* Fe5Pt3 (Cmmm), neutral Fe vacancy (site 3 of 3), 32-atom cell, Pt-rich: r2SCAN+rVV10 formation energy E_f 1.3 eV
* Cd3 S2 Se4 Zn3 (Pm), neutral H interstitial, 24-atom cell, μi = μi(pure element): r²SCAN formation energy E_f 2.4 eV
* Pt2 Sr1 Zr2 (I4/mmm), neutral native Sr interstitial, 25-atom cell, μi = μi(pure element): HSE06 (remark: doubtful: it includes the strain energy of another functional's geometry) formation energy E_f 3.8 eV
* NaLiNb2Se4 (P-3m1), neutral Na vacancy, 32-atom cell, from the pure elements: HSE06 (remark: doubtful: it includes the strain energy of another functional's geometry) formation energy E_f 1.1 eV